* (11-20) VNbCN surface (P3m1), film thickness 5.8 Å: GGA-PBEsol work function 4.0 eV
* Al3P2As (P3m1), Al_P^{×} (site 2 of 2), -1.2% biaxial strain in the (0001) plane (cubic {111}), 24-atom supercell, referenced to the pure elements: PET-OMat-S (machine-learned potential) formation energy 3.9 eV
* Co3Ni4Cu3 (P3m1), Pd_Ni (site 3 of 4), 8.33% Pd substitution: GGA-PBEsol density of states within about 0.4 eV of the Fermi level 0.952 states/eV per atom, spin polarisation near the Fermi level -46.91 %, net spin moment of the cell 20.01 μB, largest spin moment on one atom 1.738 μB
* wurtzite CdSe (P63mc), (11-20) surface, 8.6 Å film: GGA-PBE ionization energy 5.8 eV; vs expt.: CdSe (P63mc): ionisation energy = 6.65 eV
* VPtNi (Imm2), (010) surface, 9.1 Å film: GGA-PBE surface energy 2.7 J/m2
* (11-20) GaAl2P3 surface (P3m1), film thickness 5.8 Å: optB88-vdW electron affinity 5.2 eV
* MgCd2ZnS4 (P3m1), Mn_Zn, 1 in every 4 substituted: HSE theoretical widest gap near the Fermi level 2.597 eV, theoretical gap between filled and empty levels 2.597 eV, net spin moment of the cell 5 μB, largest spin moment on one atom 4.489 μB
* (010) LaYSc2O6 surface (Cm), film thickness 6.9 Å: HSE electron affinity 1.5 eV
* MgZnSiO4 (Imma), Sb_Si, 1 in every 4 substituted: DFT-LDA (remark: doubtful) net spin moment of the cell 0.369 μB, largest spin moment on one atom 0.088 μB
* (110) BN surface (F-43m), film thickness 5.1 Å: WC (remark: doubtful: it includes the strain energy of another functional's geometry) surface energy 3.3 J/m2
* MgZn3O4 (Pm), N substituting for O (site 4 of 4), 6.25% N: GGA-PBE (remark: doubtful) net spin moment of the cell 1 μB, largest spin moment on one atom 0.468 μB
* LiAgTaNbO6 (R3): WC energy of mixing from Li2TaNbO6 and Ag2TaNbO6 in the R3 structure 19.00 meV/atom
* NbW3S5Se3 (Cm), neutral Se-on-S antisite (site 2 of 5), 24-atom cell: rev-vdW-DF2 (remark: doubtful) density of states within about 0.4 eV of the Fermi level 0.253 states/eV per atom
* PtFe3, (111) slab, ca. 8 Å thick, outermost platinum exchanged for palladium: GGA-PBEsol work function 4.9 eV
* CaMg2Sb2 (P-3m1), (0001) surface, 22.7 Å film: RPBE (remark: doubtful: it includes the strain energy of another functional's geometry) surface energy 0.5 J/m2
* CsRbSnI6 (F-43m), neutral Rb vacancy, 36-atom cell, from the pure elements: GGA-PBE (remark: doubtful: it includes the strain energy of another functional's geometry) formation energy 4.0 eV